Calculated properties

According to DFT (r2SCAN), O solutes at the coherent Σ3 (112) twin, tilt axis [1-10], in bcc Mo (with 1.37 solute atoms per square nanometre) (remark: this method missed its lab check) has a most negative segregation energy among the sites, from the most stable site in bulk Mo (negative = attractive) of -1.60 eV.